Within HSE, Sc5MnPd4 (P4/mmm) (no spin) is found to have a N(E) within ~0.4 eV of E_F of 0.554 states/eV per atom.

C2W3 (Cmcm) was studied in GGA-PBEsol, where its N(E) within ~0.2 eV of E_F equals 0.327 states/eV per atom.

Within GGA-PBEsol, AlCdHfPd (F-43m) is found to have a lowest q = 0 optical phonon frequency ν_opt (minus sign if imaginary) of 93.70 cm^-1.

Fe5Co2Pd (I-4m2) was studied in MACE-MPA-0 (machine-learned potential) (remark: doubtful: the cells may differ in a second way, such as a distortion that only some of them made, so their differences needn't come from the stated change), where its cell volume per atom equals 12.3 Å^3/atom.